With r²SCAN, we obtain for a neutral S interstitial in Sc3AsS2 (Immm) (30-atom cell) a maximum host-atom displacement of 0.981 Å. With r²SCAN, we obtain for a neutral Rb interstitial in CsRbHgF6 (P3m1) (27-atom cell) a maximum host-atom displacement of 0.609 Å. Calculations on a neutral hydrogen interstitial in β-Hg (32-site supercell) with GGA-PBEsol yield a maximum host-atom displacement of 0.407 Å. With r²SCAN, we obtain for a neutral gallium vacancy (next to 1 N) in Ga$_{2}$NAs (Cm) (32-site supercell) a maximum host-atom displacement of 0.645 Å. Calculations on a neutral carbon vacancy in GeSiC (P$\bar{3}$m1) (24-site supercell) with r²SCAN yield a maximum host-atom displacement of 0.168 Å. With r²SCAN, we obtain for a neutral hydrogen interstitial in NbSi (P2$_{1}$3) (32-site supercell) a maximum host-atom displacement of 0.112 Å. Calculations on a neutral tin self-interstitial in ordered SnS$_{1.5}$Te$_{0.5}$ (P3m1) (24-site supercell) with r2SCAN+D3(BJ) yield a maximum host-atom displacement of 0.216 Å. With r²SCAN, we obtain for a neutral O interstitial in Hf4GaSnN2 (P-6m2) (32-atom cell) a maximum host-atom displacement of 0.220 Å. Calculations on a neutral Sc interstitial in Sc6As3PS2 (C2/m) (36-atom cell) with r²SCAN yield a maximum host-atom displacement of 0.484 Å. With r²SCAN, we obtain for a neutral germanium vacancy (site 4 of 5) in Sn$_{2}$Ge$_{5}$C (Pm) (32-site supercell) a maximum host-atom displacement of 2.216 Å. With r²SCAN, we obtain for a neutral francium self-interstitial in Fr$_{2}$Ni$_{3}$S$_{4}$ (Fmmm) (36-site supercell) a maximum host-atom displacement of 0.351 Å. Calculations on a neutral carbon interstitial in LaAg$_{4}$Zn$_{8}$ (C2/m) (26-site supercell) with GGA-PBEsol yield a maximum host-atom displacement of 0.147 Å.